Simulation summary

We ran GAM on P-site Se (SeP) (site 2 of 2) in La4P3F [#65] (1 in every 12 substituted) (remark: doubtful: it includes the strain energy of another functional's geometry) and found that its substitutional energy is -0.91 eV.
We ran r2SCAN+rVV10 on Cr-site W (WCr) in K2MgH4Cr2O10 [#2] (1 in every 6 substituted) (remark: doubtful: it includes the strain energy of another functional's geometry) and found that its substitutional energy is -1.64 eV.
We ran r2SCAN meta-GGA on La-site Ba (BaLa) in CaLaPdCu [#216] (1 in every 8 substituted) (remark: doubtful) and found that its substitutional energy is 0.74 eV.
When Si-site Sn (SnSi) (next to 2 Ge and 2 Si) in ordered Ge0.375Si0.625 [#115] (1 in every 20 substituted) is calculated with r2SCAN+SOC, the substitutional energy is 0.46 eV.
When Ta-site Sb (SbTa) (next to 13 Ta and 1 Te) in a sheet of Ta5Te2 (1 in every 20 substituted) is calculated with HSE06 hybrid DFT (remark: doubtful), the substitutional energy is 0.72 eV.
We ran DFT-LDA on S-site Ge (GeS) in B3 beryllium sulphide (1 in every 27 substituted) (remark: doubtful: it includes the strain energy of another functional's geometry) and found that its substitutional energy is 5.81 eV.
We ran BEEF-vdW on Nb-site Mo (MoNb) (next to 12 Nb, 1 Pd and 1 W) in Nb6WPd [#139] (1 in every 24 substituted) (remark: doubtful: it includes the strain energy of another functional's geometry) and found that its substitutional energy is -0.06 eV.
When Y substituting for Ba in Ba2ZnAl7 [P-4m2] (1 in 8) is calculated with HSE06 hybrid DFT (remark: doubtful: it includes the strain energy of another functional's geometry), the substitutional energy is -0.03 eV.
We ran SOGGA11 on Pt-site Bi (BiPt) (site 2 of 2) in ZrTa2Pt2Se10 [#156] (1 in every 6 substituted) (remark: doubtful: it includes the strain energy of another functional's geometry) and found that its substitutional energy is 0.71 eV.
When Sr-site La (LaSr) in SrZn2Al6 [#123] (1 in every 4 substituted) is calculated with MS-PBEl (remark: doubtful: it includes the strain energy of another functional's geometry), the substitutional energy is -0.78 eV.
When Zn-site In (InZn) (8-fold site) in CaCu2Zn9 [#191] (1 in every 27 substituted) is calculated with r2SCAN+D3(BJ), the substitutional energy is -0.19 eV.
When Pb substituting for Sc in BaSc2Te4 [Cmcm] (1 in 8) is calculated with GGA-PBEsol (remark: doubtful: it relaxed to a cell whose proportions differ from the given one's by over 8%), the substitutional energy is 2.90 eV.